First-principles data

According to HSE06, Ni2AuGa [P4/mmm] has a formation energy of -0.21 eV per atom. According to PBEsol, YIrGa5 [P4/mmm, No. 123] has a formation energy of -0.58 eV per atom. At the r2SCAN level, Fe2P-type Pd2Ge shows a formation energy of -0.53 eV per atom. According to r2SCAN, CuBiO2 [C2/m, No. 12] has a formation energy of -0.92 eV per atom. According to r2SCAN, Rb4Pd2AsP3 [Pm] has a formation energy of -0.63 eV per atom. According to LDA, ordered BiAsS0.5Te2.5 [R3m, No. 160] (remark: doubtful: it includes the strain energy of another functional's geometry) has a formation energy of -0.11 eV per atom. At the SCAN+rVV10 level, Hf3TeSe [Cmcm, No. 63] shows a formation energy of -0.82 eV per atom. At the RPA@r2SCAN level, LiZrIrSn [F-43m] shows a formation energy of -0.84 eV per atom. At the PET-OMat-S (machine-learned potential) level, Sr3STe2 [P-3m1, No. 164] shows a formation energy of -1.85 eV per atom. At the PBEsol level, Cs2LaBiTe4 [P2/m, No. 10] shows a formation energy of -1.03 eV per atom. According to HSE06, ordered Sc0.5In0.5ZrN2 [Cmmm, No. 65] has a formation energy of -1.28 eV per atom. At the AM05 level, ZrSnTe [P4/nmm, No. 129] shows a formation energy of -0.75 eV per atom. According to PET-OMat-S (machine-learned potential), Cr4PdGaS8 [F-43m, No. 216] has a formation energy of -0.67 eV per atom. According to MS2, RbZnSb [P63/mmc] (remark: doubtful: it includes the strain energy of another functional's geometry) has a formation energy of -0.35 eV per atom. At the BEEF-vdW level, CaBiAsO6 [P312, No. 149] shows a formation energy of -1.57 eV per atom. According to rVV10, HfVTi2S8 [P3m1, No. 156] has a formation energy of -1.36 eV per atom. According to PBEsol, BeZnSnPbP4 [I-4, No. 82] has a formation energy of -0.10 eV per atom. According to PET-OMat-S (machine-learned potential), Ca2IrCuC [P4/mmm, No. 123] has a formation energy of -0.19 eV per atom. At the LDA level, Ti3Ni3In2Ga [Amm2, No. 38] (remark: doubtful: it includes the strain energy of another functional's geometry) shows a formation energy of -0.43 eV per atom. At the HSE06 level, Al2BiSbO8 [Immm, No. 71] shows a formation energy of -1.94 eV per atom. At the r2SCAN+SOC level, Ba3Cd3SbAs2H3 [R3, No. 146] shows a formation energy of -0.79 eV per atom. At the PET-OMat-S (machine-learned potential) level, ordered In0.25Ga0.75Sb [Cm, No. 8] shows a formation energy of -0.12 eV per atom. According to PET-MAD-S 1.6+D3(BJ) (machine-learned potential), LaFBr2 [P63/mmc, No. 194] has a formation energy of -3.20 eV per atom. At the PBEsol level, La3ZrO [Pm-3m] shows a formation energy of -1.09 eV per atom.